Computed values

According to MACE-MPA-0 (machine-learned potential), orthorhombic SrPd₂AsP₃ (space group Imm2) (remark: doubtful: the cell and its end members may not have kept one structure) has an energy of mixing from SrPd2P4 and SrPd2As4 in the I4/mmm structure of 0.378 meV/atom. At the PBEsol level, SrPd2As3P (space group Imm2) (remark: doubtful: the cell and its end members may not have kept one structure) shows an energy of mixing from SrPd2P4 and SrPd2As4 in the I4/mmm structure of 14.53 meV/atom.